Computed values

Calculations on orthorhombic Sr<sub>2</sub>YTaF<sub>12</sub> [C222, orthorhombic] with LDA (remark: doubtful) yield an electron band mass of 6.51 m₀. Calculations on Y2Sc2InGa2N7 [Imm2] with PBE (remark: doubtful) yield an electron band mass of 0.36 m₀. With GLLB-SC, we obtain for PbTiO4 [Cmmm] (+2.4% biaxial strain in the (001) plane) an electron band mass of 0.34 m₀. With PBEsol, we obtain for monoclinic ordered Mg<sub>0.5</sub>Zn<sub>0.5</sub>O [Cm, monoclinic] ((001)-plane biaxial strain: -3%) an electron band mass of 0.27 m₀. Calculations on orthorhombic Pb<sub>2</sub>HfTiO<sub>6</sub> [Pmm2, orthorhombic] ((001)-plane biaxial strain: +1.6%) with MS2 yield an electron band mass of 0.31 m₀. Calculations on orthorhombic SnSi<sub>2</sub>O<sub>6</sub> [C222, orthorhombic] with PBE yield an electron band mass of 0.61 m₀. With PBEsol, we obtain for Ba2HfPbO6 [P4/mmm] (-0.75% biaxial strain in the (001) plane) an electron band mass of 0.19 m₀. With LDA, we obtain for MgZn2Te3 [Imm2] an electron band mass of 0.11 m₀.